DFT results

formula; system; method; remark; segregation energy at the most stable site, relative to the most stable site in bulk Cu (negative = bound) [eV]
Σ = 13 (320)[001] symmetrical tilt grain boundary decorated with chlorine in face-centred cubic Cu; number of solute atoms per unit GB area = 1.45 nm⁻²; GGA-PBEsol; the same calculation in r2SCAN missed its lab check; -0.88